Sr2CuO2Cl2 (I4/mmm), S substituting for Cl, 1 in 10 by PBEsol => mean density of states in a window of roughly ±0.4 eV centred on EF 0.165 states/eV per atom
Sr₂Ir₂Si (#15) by PET-OMat-S (machine-learned potential) => lowest optical phonon frequency at Γ (imaginary shown as negative) 56.87 cm^-1
Ti₃In (#223), neutral Ti-on-In antisite defect (Ti_In), 32-atom cell by HSE03 => mean density of states in a window of roughly ±0.4 eV centred on EF 0.997 states/eV per atom
Ti₂VSi₂ (#127), Ge-for-Si substitution (Ge_Si), 1 in 12 by PBEsol => mean density of states in a window of roughly ±0.4 eV centred on EF 0.625 states/eV per atom
Ta4NbMo5 (P4/mmm), (110) surface, 9.0 Å film by HSEsol => calculated band gap 0.00 eV
ZrTa₃Ga₂(110) surface (#42), 8.9 Å film by r2SCAN => mean nearest-neighbour (NN) spacing 2.679 Å, extent of the slab's atomic coordinates along the surface normal 7.268 Å, separation of the closest pair of atoms 2.593 Å
La₄Te₃S(11-20) surface (#166), 4.4 Å film by PBEsol (remark: doubtful) => mean density of states in a window of roughly ±0.2 eV centred on EF 1.073 states/eV per atom
CaPd₂Ag₄ (#139), neutral Pd-on-Ag antisite defect (Pd_Ag), 28-atom cell, from the pure elements by r2SCAN => E_f -0.31 eV